{"compound": "BaO4Ti2", "space_group": "Cm", "method": "r²SCAN+U", "average volume per atom [Å3/atom]": 12.9}